DFT results

PBEsol, Reuss's bound at 300 K run on Al4Pd3Ru (Im-3m) finished: bulk modulus in the Reuss approximation at 300 K calculated with the PBEsol functional = 174.9 GPa
PBEsol, Reuss's bound at 300 K run on BaSn(PO4)2 (R-3) finished: bulk modulus in the Reuss approximation at 300 K calculated with the PBEsol functional = 48.2 GPa
PBEsol, Reuss's bound at 300 K run on Th3GeC (Cmcm) finished: bulk modulus in the Reuss approximation at 300 K calculated with the PBEsol functional = 90 GPa
PBEsol, Reuss's bound at 300 K run on BeSi2As2 (I-4m2) finished: bulk modulus in the Reuss approximation at 300 K calculated with the PBEsol functional = 83 GPa
PBEsol, Reuss's bound at 300 K run on beryllium sulfide (Pm-3n) finished: bulk modulus in the Reuss approximation at 300 K calculated with the PBEsol functional = 72.4 GPa; vs experimental value: BeS (F-43m): bulk modulus = 105 GPa
PBEsol, Reuss's bound at 300 K run on ScNi2Ga (Fm-3m) finished: bulk modulus in the Reuss approximation at 300 K calculated with the PBEsol functional = 140 GPa
PBEsol, Reuss's bound at 300 K run on AlWTi2 (Fm-3m) finished: bulk modulus in the Reuss approximation at 300 K calculated with the PBEsol functional = 164 GPa
PBEsol, Reuss's bound at 300 K run on CsCl-type CdTm finished: bulk modulus in the Reuss approximation at 300 K calculated with the PBEsol functional = 66 GPa